Simulation summary

## gaseous Ge(allyl)2, name: bis(allyl)germanium
ωB97M-V//ωB97X-D3(BJ) results
C 2p character of the orbital vacated on vertical ionization: 47 %
Ge 4p character of the orbital vacated on vertical ionization: 32 %
Ge 4s character of the orbital vacated on vertical ionization: 13 %
H 1s character of the orbital vacated on vertical ionization: 4 %
r_rms of the orbital vacated on vertical ionisation: 2.2 angstrom

## amorphous SiO2 with 4.1 OH per nm², band of the antisymmetric Si-Cl stretch of Cl bonded to Si (one mode per cell) at the reacting site before the step O-SiHCl2* + H2O → O-SiHCl(OH)* + HCl (earlier: SiHCl3 binds at O-H and loses Cl as HCl), 1.5 nm² cell
PBEsol results
remark: one small patch, and a learned potential made the glass
⟨d⟩ of the stretching bonds: 2.041 angstrom